Simulation summary

We ran LDA on r2SCAN+rVV10 geometries on free-standing TiO2 in the rutile structure (P42/mnm, (110) slab, thickness = 6 cation layers) (2×1 cell, bare, 2 Al_Ti + 1 V_O per 38 Å² cell, dopants in the second cation layer) (remark: the same calculation in r2SCAN+rVV10 missed its lab check) and found that its segregation energy relative to the film center (negative = favorable) is 0.028 eV per Al.
We ran one-shot HSE06 on r2SCAN+rVV10 orbitals and geometries on a Pca2_1 ZrO2 (111) slab in vacuum (6 cation layers) (polar axis c, with 1 × (OH⁻ added on the positive face and H⁺ added on the negative face), doped with 1 Al for Zr and 1 interstitial H per 46 Å² cell, dopants in the outermost cation layer at the polarization's negative face) (remark: the same calculation in r2SCAN+rVV10 missed its lab check; includes a lasting rearrangement of the host) and found that its segregation energy relative to the film center (negative = favorable) is -1.240 eV per Al.
When a free-standing wurtzite (P6_3mc) GaN(0001) slab with 7 cation layers (2×2 cell, 3 OH⁻ on the positive face and 3 H⁺ on the negative face, 1 Al substituting Ga per 35 Å² cell, dopants in the outermost cation layer of the negative face) is calculated with PBEsol on r2SCAN+rVV10 geometries (remark: the same calculation in r2SCAN+rVV10 missed its lab check), the segregation energy relative to the film center (negative = favorable) is 0.011 eV per Al.
We ran r2SCAN on r2SCAN+rVV10 geometries on a free-standing (-111) film of 6 cation layers cut from monoclinic (P21/c) HfO2 (with 2 H2O taken up on each face, doped with 1 Al for Hf and 1 interstitial H per 44 Å² cell, dopants in the second cation layer) (remark: the same calculation in r2SCAN+rVV10 missed its lab check) and found that its segregation energy relative to the film center (negative = favorable) is -0.092 eV per Al.